When gaseous Mo(CO)5(py) (name: pentacarbonyl(pyridine)molybdenum) is calculated with G0W0@ωB97X-D3(BJ)//ωB97X-D3(BJ) (remark: not checked against measurements), the binding energy of occupied level 25 (counted from the highest, with levels of like energy grouped) is 26.1 eV, the binding energy of occupied level 26 (counted from the highest, with levels of like energy grouped) is 30.0 eV, the binding energy of occupied level 27 (counted from the highest, with levels of like energy grouped) is 33.2 eV and the binding energy of occupied level 28 (counted from the highest, with levels of like energy grouped) is 34.1 eV.
We ran r²SCAN+rVV10 on the reaction H(g) → H(surface) on initially clean Ag(111) after adsorption of 4.6 H atoms per nm² (lateral cell area of 0.86 nm²) (remark: this method missed its lab check) and found that its mean reaction energy (from zero up to this coverage) is -2.27 eV.